Computed values

Al4GaP5 in I-4 by DFT (r2SCAN) → energy of formation -0.70 eV/atom
TiW3Se4Te4 in Pmm2 by hybrid DFT (HSE06) (remark: doubtful: it includes the strain energy of another functional's geometry) → energy of formation -0.48 eV/atom
SrGa2B2O7 in R32 by DFT (r2SCAN) → energy of formation -2.53 eV/atom
Cd7S2Se3Te2 in R3m by WC (remark: doubtful: it includes the strain energy of another functional's geometry) → energy of formation -0.48 eV/atom